trigonal LuY (P-3m1), 4 + 4 superlattice | r2SCAN+SOC | ΔH_f: 0.01 eV atom⁻¹
tetragonal C₂CuK (P4₂/mmc) | DFT-HSE06 | ΔH_f: 0.24 eV atom⁻¹
monoclinic AlAu (P2₁/m) | MACE-MPA-0 (machine-learned potential) (remark: doubtful) | ΔH_f: -0.40 eV atom⁻¹; vs lab value: AlAu (phase not stated): formation enthalpy = -77.4 kJ/mol (assumed ordered)
rhombohedral AsMnTe₂ (R-3m), 1 + 1 superlattice | RPA@PBEsol (remark: doubtful: it includes the strain energy of another functional's geometry) | ΔH_f: 0.01 eV atom⁻¹
cubic HfHgNi₄ (F-43m) | DFT-r2SCAN | ΔH_f: -0.30 eV atom⁻¹
tetragonal CHf₂Zr₂ (P4/mmm), 3 + 3 superlattice | DFT-r2SCAN | ΔH_f: -0.32 eV atom⁻¹
tetragonal CaGa₈La₂Mg (P-4m2), 2 + 2 superlattice | DFT-HSE06 | ΔH_f: -0.43 eV atom⁻¹
CdHgSeS (R3m), 1 + 1 superlattice | DFT-HSE06 | ΔH_f: -0.32 eV atom⁻¹
monoclinic Al₂BrClSSe (Pm), 1 + 1 superlattice | r2SCAN+D3(BJ) | ΔH_f: -1.36 eV atom⁻¹
monoclinic Ge₂LuMn₂Ru₂ScSi₂ (P2), 2 + 2 superlattice | DFT-PBEsol | ΔH_f: -0.62 eV atom⁻¹
α-AuTi | rMS-RPBEl (remark: doubtful: it includes the strain energy of another functional's geometry) | ΔH_f: -0.53 eV atom⁻¹
HfZrTiRuN4 (P2/m), 1 + 1 superlattice | PET-MAD-S 1.6 (machine-learned potential) | ΔH_f: -1.37 eV atom⁻¹
tetragonal CoNi (P4/nmm) | RPA@PBEsol (remark: doubtful: it includes the strain energy of another functional's geometry) | ΔH_f: -0.03 eV atom⁻¹
cubic AuPd₂Sn (Fm-3m) | vdW-DF3-opt2 | ΔH_f: -0.37 eV atom⁻¹
trigonal ordered Hf₀.₅Zr₀.₅NiCuAl (P-3m1), 2 + 2 superlattice | DFT-r2SCAN | ΔH_f: -0.52 eV atom⁻¹
trigonal ordered Ba₀.₅Sr₀.₅At₂ (P-3m1), 2 + 2 superlattice | r2SCAN+rVV10 (remark: doubtful: it includes the strain energy of another functional's geometry) | ΔH_f: -1.95 eV atom⁻¹
orthorhombic C₂NbSi (Pmc2₁) | RPA@r2SCAN | ΔH_f: 0.09 eV atom⁻¹
rhombohedral Al₂BiGaO₆ (R3), 2 + 2 superlattice | MACE-MPA-0 (machine-learned potential) | ΔH_f: -2.31 eV atom⁻¹
monoclinic Nb₂PtV₂ (P2/m), 1 + 1 superlattice | DFT-PBEsol | ΔH_f: -0.18 eV atom⁻¹
monoclinic AgCu₂Pt (P2/m), 1 + 1 superlattice | DFT-PBEsol | ΔH_f: 0.00 eV atom⁻¹
Ga3P2As (I-4m2) | MACE-MPA-0 (machine-learned potential) | ΔH_f: -0.40 eV atom⁻¹
rhombohedral ordered Na₀.₅Li₀.₅TaO₃ (R3), 1 + 1 superlattice | DFT (LDA) (remark: doubtful: it includes the strain energy of another functional's geometry) | ΔH_f: -3.02 eV atom⁻¹
L12 MnNi₃ (Pm-3m) | DFT (LDA) | ΔH_f: -0.03 eV atom⁻¹
orthorhombic ordered Ba₀.₅Sr₀.₅Mg₀.₅Zn₀.₅Si (Pmm2), 1 + 1 superlattice | r2SCAN+rVV10 (remark: doubtful: it includes the strain energy of another functional's geometry) | ΔH_f: -0.44 eV atom⁻¹
KInAs (C2/m) | SevenNet-0 (machine-learned potential) | ΔH_f: -0.47 eV atom⁻¹
tetragonal CuHfRu₂ (P4/mmm) | DFT (LDA) (remark: doubtful: it includes the strain energy of another functional's geometry) | ΔH_f: -0.20 eV atom⁻¹
orthorhombic CdCoLaMgNd (Pmmm), 1 + 1 superlattice | PET-OMat-S (machine-learned potential) | ΔH_f: -0.12 eV atom⁻¹
Co8FeAg (P2/m), 1 + 1 superlattice | MACE-MPA-0 (machine-learned potential) | ΔH_f: 0.16 eV atom⁻¹
cubic Mo₃Ta (Fm-3m) | DFT-r2SCAN | ΔH_f: -0.12 eV atom⁻¹
tetragonal Co₄CuRhTi₂ (P4/mmm), 2 + 2 superlattice | TM (remark: doubtful: it includes the strain energy of another functional's geometry) | ΔH_f: -0.28 eV atom⁻¹
orthorhombic Ga₂InP₂Sb (Imm2) | DFT-r2SCAN | ΔH_f: -0.32 eV atom⁻¹
tetragonal GePdPt (P4/nmm) | DFT-PBEsol | ΔH_f: -0.47 eV atom⁻¹